Simulation summary

With r2SCAN with HSE06 band edges, we obtain for an O vacancy defect in SrLa2O4 (space group Fd-3m) (defect formation energy minimized over growth conditions) (remark: further charges may be stable) a formation energy with Fermi level at valence band top (charge +2) of -6.34 eV, a formation energy with Fermi level at valence band top (charge +1) of -3.53 eV and a formation energy with Fermi level at valence band top (charge 0) of 0.59 eV.
Calculations on a P-for-S substitution in HfS3 (space group P21/m) (Wyck. 2e, frac. coords [0.03, 0.25, 0.83]) with DD-RSH-CAM yield a transition level above valence band (+3/+2) of 0.53 eV, a transition level below conduction band (+3/+2) of 1.72 eV, a transition level above valence band (+2/+1) of 0.57 eV, a transition level below conduction band (+2/+1) of 1.68 eV, a transition level above valence band (+1/0) of 1.32 eV and a transition level below conduction band (+1/0) of 0.93 eV.
With r2SCAN meta-GGA, we obtain for the (11-21) surface plane of ThPtIn (space group P-62m) (terminated by 2 Pt, with 2 Th beneath) a work function of 3.40 eV.
Calculations on the (110) surface plane of Gd2Au2Sn (space group P4/mbm) (terminated by half a plane of Sn, with Gd beneath) with r2SCAN meta-GGA yield an outer atoms move out from slab middle (Sn) of -0.29 Å.
Calculations on the (010) surface plane of Na2MnGeO4 (space group Pc) (NaMnO-terminated, with O, O and Ge beneath, from the bulk band edges) with HSE06 hybrid DFT yield an electron affinity of 2.04 eV.
With r2SCAN with HSE06 band edges, we obtain for a Mg-on-Ti antisite in BaMg3TiN4 (space group Cm) (remark: further charges may be stable) a zero phonon line (electron capture at charge -1) of 2.28 eV, a relaxation energy (electron capture at charge -1) of 0.41 eV, a mean phonon energy (electron capture at charge -1) of 53 meV, a lower bound on the Huang Rhys factor (electron capture at charge -1) of 7.7, a classical barrier to nonradiative capture (electron capture at charge -1) of 2.12 eV and an emission peak if radiative (electron capture at charge -1) of 1.86 eV.
With r2SCAN meta-GGA, we obtain for a small electron polaron in beta-Ga2O3 (space group C2/m) (remark: no self-trapped carrier was found) a trapping energy of 0.00 eV.
With r2SCAN with HSE06 band edges, we obtain for a N-for-Te substitution in Cu2ZnSiTeS3 (space group Cm) (defect formation energy minimized over growth conditions) a formation energy with Fermi level in mid gap of 2.36 eV.
With r2SCAN meta-GGA, we obtain for the (001) surface plane of scottyite (BaCu2Si2O7) (terminated by 2 O, with BaO2 (out of BaSi2O2), O, 2 Si (out of BaSi2O2) and 2 Cu beneath) a surface energy of 1.09 J/m².
Calculations on a Sn-for-Bi substitution in LaBi3Se6 (space group P21/m) (Wyck. 2e, frac. coords [0.6, 0.25, 0.15]) with HSE06 hybrid DFT yield a transition level above valence band (+1/0) of 0.59 eV, a transition level below conduction band (+1/0) of 0.98 eV, a transition level above valence band (0/-1) of 0.61 eV and a transition level below conduction band (0/-1) of 0.96 eV.
With r2SCAN with HSE06 band edges, we obtain for Zn on Sn's site in chalcopyrite ZnSnP2 (space group I-42d) (remark: further charges may be stable) a unpaired electrons (charge -1) of 1 and a unpaired electrons (charge -2) of 0.00.
Calculations on Zn3V4(PO4)6 (space group P-1) with r2SCAN+U yield a nearest neighbours (P–O) of 1.49 Å, a nearest neighbours (V–O) of 1.90 Å and a nearest neighbours (Zn–O) of 1.95 Å.